Computed values

Crystal & Symmetry & Method & Remark & Highest zone-center phonon [cm⁻¹] \\
\hline
CaZnZr2O6 & P4/mmm & MACE-MPA-0 (machine-learned potential) & without LO-TO splitting & 748 \\